DFT results

DFT-HSE06 gives a-Ge18Si10As9Te51.7Se11.3 (remark: a learned potential made the glass) a calculated bandgap without tail states of 1.51 eV.

DFT-HSE06 predicts that a-As27Sb10Ge6Te46.7Se10.3 (remark: a learned potential made the glass) has a calculated bandgap without tail states of 1.37 eV.

DFT-HSE06 predicts that amorphous Ge24Si13S63 (remark: a learned potential made the glass) has a calculated bandgap without tail states of 3.10 eV.

DFT-HSE06 predicts that a-As18Si11Te58.2Se12.8 (remark: a learned potential made the glass) has a calculated bandgap without tail states of 1.49 eV.